DFT results

Crystal & Space group & Method & Remark & Undoped Seebeck coefficient with scattering by density of states (300 K) [μV/K] & Undoped Seebeck coefficient with scattering by density of states (600 K) [μV/K] & Undoped Seebeck coefficient with scattering by density of states (900 K) [μV/K] \\
\hline
SmAuSn & P63mc & r2SCAN + spin-orbit coupling & The undoped crystal's own electrons and holes change the coefficient by 10 μV/K or more up to 10²⁰ per cm³ at 300 K, up to 10²⁰ at 600 K and up to 10²⁰ at 900 K, and the second set's often at heavier doping and lower temperature too. Those values, of which some even have their sign reversed, hang on the overlap, and on giving electrons and holes the same relaxation time. r2SCAN can close a real gap. In the DFT code and without spin-orbit coupling, HSE06 gives these bands no gap & 122 & 74 & 50 \\